Computed values

beta-Ga₂O₃ in C2/m, F_O–N_O center, charge 0, on the O site with 3 Ga at 1.84 to 1.94 Å and the O site with 4 Ga at 1.87 to 2.07 Å by r²SCAN → 2-atom average of the Ga net atomic charge (Bader) at 1.6 Å from the defect center 1.93 e, 2-atom average of the O net atomic charge (Bader) at 2.5 Å from the defect center -1.31 e, 2-atom average of the O net atomic charge (Bader) at 2.6 Å from the defect center -1.30 e, q_Bader(Ga) for one atom 2.6 Å from the defect center 1.94 e, q_Bader(Ga) for one atom 3.1 Å from the defect center (lower of 2 distinct values at this distance) 1.83 e, Bader charge on a single Ga atom at 3.1 Å from the defect centre, the higher of 2 distinct values there 1.94 e
surface dissociation step CH₃I* + * → CH₃* + I* on N/Ti-terminated TiN(100) by harmonic transition-state theory on rev-vdW-DF2 (remark: this method missed its lab check on barriers) → log₁₀ of the forward rate constant kf (s⁻¹) at 200 °C 10.0, log₁₀ of the forward rate constant kf (s⁻¹) at 300 °C 10.5, log₁₀ of the forward rate constant kf (s⁻¹) at 400 °C 10.8, log10(k_rev/s⁻¹) at 300 °C, per site at unit coverages -1.8, log10 of the reactive uptake coefficient per gas-surface collision at T = 300 °C -0.5
HBr-adsorbed AlN(101̄0) (surface density 4.3 HBr nm⁻², no preadsorbed species), 0.93 nm² cell by r2SCAN+rVV10 (remark: from a provisional projection) → mean Br-Al ICOHP for added Br bonded to 1 Al -6.53 eV, mean Br-Al bond order (ICOBI) for added Br bonded to 1 Al 0.84
cleavage of the Si–Ge bond by aqueous HF₂⁻ in the Si(GeH₃)₂F-GeH₃ cluster model of SiGe, 3 further explicit waters, etchant at 1 mol/L, associative path by LC-ωPBE-D3(BJ)/SMD//B3LYP-D4 (remark: this method missed its lab check; the change with temperature is unreliable; rough, as its top isn't a saddle; ωB97M-V's barriers for Ge and SiGe are far above those from measured etch rates) → log₁₀(k_TST/s⁻¹) per bond (80 °C, [etchant] = 1 M) -1.5
orthorhombic (Pca2_1) Hf₀.₅Zr₀.₅O₂(001) ferroelectric capacitor with Mo(110) electrodes at zero bias, 8 cation planes thick, ordered alloy, bcc Mo strained to fit the film, abrupt single-domain model, polarization counted from cubic fluorite, polarized from bottom to top, with one O vacancy between cation planes 6 and 7 from the bottom, on a site that is fourfold in the bulk, one per 79 Å², neutral cell by r2SCAN+rVV10 (remark: not checked against measurements) → uncorrected vacancy formation energy referenced to O₂ at 0 K 6.29 eV, defect-induced Bader electron gain of the bottom electrode's own atoms 0.01, excess Bader electron count due to the defect, summed over the top electrode's own atoms -0.02
Al(CH₃)₃Br on the Al-terminated (110) surface of Al₃Ti by rev-vdW-DF2 → net Bader charge of the adsorbate -0.85 e, ΔΦ (after minus before adsorption) at one adsorbate per 1.4 nm² 0.44 eV, largest harmonic frequency of the adsorbed species 3043 cm⁻¹
biaxially strained (−1.5%) clean Si(001)-(2×1), reaction PH3(g) → PH2* + H* (dissociative adsorption) at the two atoms of one dimer (bare Si and bare Si), 2.29 nm² cell by rev-vdW-DF2//r2SCAN+rVV10 (remark: r2SCAN+rVV10 missed its lab check on barriers) → surface reaction barrier from the adsorbed reactant, E_act 0.72 eV, energy of the transition state above the separated reactants -0.42 eV, barrier for the reverse reaction 1.69 eV
acid–base equilibrium [Cr(C₆H₅N₃)(H₂O)₅]³⁺ ⇌ H⁺ + [Cr(C₆H₅N₃)(OH)(H₂O)₄]²⁺ in aqueous medium, ligand, in any protonation state: benzotriazole by ωB97M-V/C-PCM//B3LYP-D4 with no outer waters and a literature proton hydration energy (remark: the same calculation in ωB97M-V/SMD missed its lab check) → acidity constant pK_a at 25 °C -12.4